Simulation summary

MgHgO2 in R-3m by MACE-MPA-0 (machine-learned potential) -> elastic stiffness c44 8.02 GPa, ν_VRH 0.347
VNi5 in P-62m by MACE-MPA-0 (machine-learned potential) -> elastic stiffness c44 65.45 GPa, ν_VRH 0.327, longitudinal sound velocity v_l (polycrystalline) 6.205 km/s, speed of sound (shear waves, polycrystal) 3.143 km/s, Debye temperature from elastic constants 470.3 K
tetragonal lanthanum ruthenium copper carbide LaRu2Cu2C in P4/mmm, no. 123 by PET-OMAD-S (machine-learned potential) -> elastic stiffness c44 31.71 GPa, ν_VRH 0.343, longitudinal sound velocity v_l (polycrystalline) 5.205 km/s, speed of sound (shear waves, polycrystal) 2.542 km/s, Debye temperature from elastic constants 345.5 K
rhombohedral silver tin antimonide AgSn2Sb in R3m, no. 160 by PET-OMAD-S (machine-learned potential) -> elastic stiffness c44 19.41 GPa, ν_VRH 0.426, longitudinal sound velocity v_l (polycrystalline) 3.072 km/s, speed of sound (shear waves, polycrystal) 1.105 km/s, Debye temperature from elastic constants 126.2 K
trigonal tantalum tungsten molybdenum phosphide TaW2MoP4 in P3m1, no. 156 by PET-OMAD-S (machine-learned potential) -> elastic stiffness c44 184.4 GPa, ν_VRH 0.276, longitudinal sound velocity v_l (polycrystalline) 5.888 km/s, speed of sound (shear waves, polycrystal) 3.276 km/s, Debye temperature from elastic constants 445.7 K
tetragonal ordered PbS0.25Se0.5Te0.25 in P4/mmm, no. 123 by GFN1-xTB (tight binding) -> elastic stiffness c44 10.98 GPa, ν_VRH 0.315, longitudinal sound velocity v_l (polycrystalline) 4.149 km/s, speed of sound (shear waves, polycrystal) 2.155 km/s, Debye temperature from elastic constants 241.2 K
Cs5AuO2Te in P4/mmm by PET-OMat-S (machine-learned potential) -> elastic stiffness c44 4.36 GPa, ν_VRH 0.320, longitudinal sound velocity v_l (polycrystalline) 2.409 km/s, speed of sound (shear waves, polycrystal) 1.240 km/s, Debye temperature from elastic constants 120.2 K
tetragonal Ga4CO4 in I-4, no. 82 by SevenNet-l3i5+D3(BJ) (machine-learned potential) -> elastic stiffness c44 66.77 GPa, ν_VRH 0.320, longitudinal sound velocity v_l (polycrystalline) 5.656 km/s, speed of sound (shear waves, polycrystal) 2.908 km/s, Debye temperature from elastic constants 410.6 K
tetragonal intermetallic Sr4Zn in I4/m, no. 87 by PET-OMAD-S (machine-learned potential) -> elastic stiffness c44 9.09 GPa, ν_VRH 0.327
tetragonal Hf2CB in I41/amd, no. 141 by SevenNet-l3i5 (machine-learned potential) -> elastic stiffness c44 93.75 GPa, ν_VRH 0.242, longitudinal sound velocity v_l (polycrystalline) 5.751 km/s, speed of sound (shear waves, polycrystal) 3.353 km/s, Debye temperature from elastic constants 468.1 K
rhombohedral ordered GaP0.25As0.5Sb0.25 in R3m, no. 160 by PBEsol -> elastic stiffness c44 34.78 GPa, ν_VRH 0.263, Vickers hardness (empirical model) 5.616 GPa, longitudinal sound velocity v_l (polycrystalline) 4.737 km/s, speed of sound (shear waves, polycrystal) 2.688 km/s, Debye temperature from elastic constants 310.9 K
trigonal scandium silver selenide ScAgSe2 in P-3m1, no. 164 by PET-OMAD-S (machine-learned potential) -> elastic stiffness c44 14.47 GPa, ν_VRH 0.362, longitudinal sound velocity v_l (polycrystalline) 4.005 km/s, speed of sound (shear waves, polycrystal) 1.861 km/s, Debye temperature from elastic constants 226.9 K
NbRu5 in P-62m by PET-OMAD-S (machine-learned potential) -> elastic stiffness c44 122.5 GPa, ν_VRH 0.301, longitudinal sound velocity v_l (polycrystalline) 6.221 km/s, speed of sound (shear waves, polycrystal) 3.317 km/s, Debye temperature from elastic constants 458.3 K
rhombohedral silver rhodium sulfide AgRhS2 in R-3m, no. 166 by SevenNet-l3i5 (machine-learned potential) -> elastic stiffness c44 2.66 GPa, ν_VRH 0.432
cubic intermetallic MgHfRuRh in F-43m, no. 216 by PBEsol -> elastic stiffness c44 80.30 GPa, Drude plasma energy ħω_p averaged over directions 5.566 eV, direction-averaged resistivity scaling figure of merit (ρ_0λ) 9.367 10⁻¹⁶ Ω m², ν_VRH 0.298, longitudinal sound velocity v_l (polycrystalline) 5.093 km/s, speed of sound (shear waves, polycrystal) 2.731 km/s
tetragonal Al2GeS in I-42d, no. 122 by PET-MAD-S 1.6 (machine-learned potential) -> elastic stiffness c44 44.32 GPa, ν_VRH 0.291, longitudinal sound velocity v_l (polycrystalline) 6.172 km/s, speed of sound (shear waves, polycrystal) 3.351 km/s, Debye temperature from elastic constants 398.4 K
trigonal InSiS3 in P-31m, no. 162 by PET-MAD-S 1.6+D3(BJ) (machine-learned potential) -> elastic stiffness c44 7.82 GPa, ν_VRH 0.268
rhombohedral Ga7P4Sb3 in R3m, no. 160 by PET-OMAD-S (machine-learned potential) -> elastic stiffness c44 29.95 GPa, ν_VRH 0.275, Vickers hardness (empirical model) 5.069 GPa, longitudinal sound velocity v_l (polycrystalline) 4.681 km/s, speed of sound (shear waves, polycrystal) 2.607 km/s, Debye temperature from elastic constants 301.9 K
cubic intermetallic Fe2Pd in Fd-3m, no. 227 by PBEsol -> elastic stiffness c44 109.1 GPa, largest single-site spin moment (m_max) 2.276 Bohr magnetons, ν_VRH 0.291, longitudinal sound velocity v_l (polycrystalline) 5.774 km/s, speed of sound (shear waves, polycrystal) 3.134 km/s, Debye temperature from elastic constants 451.4 K
fcc Ca in Fm-3m by LDA -> elastic stiffness c44 12.41 GPa, ν_VRH 0.327 [experimental value: C44 = 16 GPa, Poisson's ratio = 0.31 (fcc, polycrystal, derived from measured elastic moduli)]
tetragonal CaSeO4 in I41/amd, no. 141 by PET-OMAD-S (machine-learned potential) -> elastic stiffness c44 34.45 GPa, ν_VRH 0.312, longitudinal sound velocity v_l (polycrystalline) 5.493 km/s, speed of sound (shear waves, polycrystal) 2.869 km/s, Debye temperature from elastic constants 399.6 K
tetragonal W2SiP in P4mm, no. 99 by PET-OMat-S (machine-learned potential) -> elastic stiffness c44 155.4 GPa, ν_VRH 0.228, longitudinal sound velocity v_l (polycrystalline) 5.872 km/s, speed of sound (shear waves, polycrystal) 3.484 km/s, Debye temperature from elastic constants 475.4 K
Fr2LuAgBr6 in Fm-3m by PBEsol -> elastic stiffness c44 9.33 GPa, ν_VRH 0.337, longitudinal sound velocity v_l (polycrystalline) 2.600 km/s, speed of sound (shear waves, polycrystal) 1.289 km/s, Debye temperature from elastic constants 133.4 K
In4GaAlN6 in P3m1 by PET-OMAD-S+D3(BJ) (machine-learned potential) -> elastic stiffness c44 49.92 GPa, ν_VRH 0.327, Vickers hardness (empirical model) 8.976 GPa, longitudinal sound velocity v_l (polycrystalline) 5.983 km/s, speed of sound (shear waves, polycrystal) 3.033 km/s, Debye temperature from elastic constants 422.9 K
trigonal intermetallic Pt2Fe7 in P-31m, no. 162 by EAM (force field) (remark: doubtful: the cell is unstable against strain in DFT) -> elastic stiffness c44 33.10 GPa, ν_VRH 0.395, longitudinal sound velocity v_l (polycrystalline) 3.958 km/s, speed of sound (shear waves, polycrystal) 1.649 km/s, Debye temperature from elastic constants 243.2 K
hexagonal intermetallic TaCu in P-6m2, no. 187 by MACE-MPA-0 (machine-learned potential) -> elastic stiffness c44 23.04 GPa, ν_VRH 0.439, longitudinal sound velocity v_l (polycrystalline) 3.444 km/s, speed of sound (shear waves, polycrystal) 1.137 km/s, Debye temperature from elastic constants 155.4 K
Zr2TaIr in P42/mmc by PET-MAD-S 1.6 (machine-learned potential) -> elastic stiffness c44 16.27 GPa, ν_VRH 0.372, longitudinal sound velocity v_l (polycrystalline) 3.964 km/s, speed of sound (shear waves, polycrystal) 1.788 km/s, Debye temperature from elastic constants 226.0 K
trigonal lead cadmium selenide Pb2CdSe3 in P-3m1, no. 164 by PET-OMAD-S (machine-learned potential) -> elastic stiffness c44 29.11 GPa, ν_VRH 0.331, longitudinal sound velocity v_l (polycrystalline) 3.193 km/s, speed of sound (shear waves, polycrystal) 1.604 km/s, Debye temperature from elastic constants 180.2 K
Ti2RhPtGa2 in P-6m2 by SevenNet-l3i5 (machine-learned potential) -> elastic stiffness c44 15.12 GPa, ν_VRH 0.434, longitudinal sound velocity v_l (polycrystalline) 4.593 km/s, speed of sound (shear waves, polycrystal) 1.570 km/s, Debye temperature from elastic constants 213.7 K
cubic iron ruthenium rhodium germanide FeRuRhGe in F-43m, no. 216 by HSE12 -> elastic stiffness c44 115.3 GPa, largest single-site spin moment (m_max) 3.682 Bohr magnetons, ν_VRH 0.333, longitudinal sound velocity v_l (polycrystalline) 5.948 km/s, speed of sound (shear waves, polycrystal) 2.979 km/s, Debye temperature from elastic constants 419.9 K
In4GaAs3Sb2 in R3m by PET-OMAD-S (machine-learned potential) -> elastic stiffness c44 20.09 GPa, ν_VRH 0.296, Vickers hardness (empirical model) 3.333 GPa, longitudinal sound velocity v_l (polycrystalline) 3.693 km/s, speed of sound (shear waves, polycrystal) 1.988 km/s, Debye temperature from elastic constants 213.5 K
tetragonal Hf4CN3 in P4/mmm, no. 123 by MACE-MPA-0 (machine-learned potential) -> elastic stiffness c44 144.2 GPa, ν_VRH 0.265, longitudinal sound velocity v_l (polycrystalline) 6.093 km/s, speed of sound (shear waves, polycrystal) 3.446 km/s, Debye temperature from elastic constants 501.1 K